| compound | case | theory | E_strain [meV per atom] | mean in-plane stress σ∥ (positive = tensile) [GPa] |
|---|---|---|---|---|
| rutile nickel fluoride | ε_biax = -2.4% in the (001) plane | PET-OMat-S (machine-learned potential) | 7.364 | -4.362 |